Simulation summary

| Formula | Space group | Functional | Result |
|---|---|---|---|
| ordered Ga$_{0.25}$Al$_{0.75}$Sb | P$\bar{4}$3m | Boltzmann equation in r2SCAN+rVV10 | share of the lattice thermal conductivity that is tunnelling between modes at 300 K by the Boltzmann equation in r2SCAN 0.39 %; ratio of the best direction's lattice thermal conductivity to the worst's at 300 K by the Boltzmann equation in r2SCAN 1.00; lattice thermal conductivity in its worst direction at 300 K by the Boltzmann equation in r2SCAN 41.42 W/(m K); mean width of the phonons, as a share of their frequency, at 300 K by the Boltzmann equation in r2SCAN 0.33 %; mean lattice thermal conductivity at 300 K by the Boltzmann equation in r2SCAN 41.42 W/(m K) |
| Ba$_2$CdAsP | Cmc2$_1$ | strained cells' levels (r2SCAN, without spin-orbit coupling) | electrons' deformation potential 0.8 eV |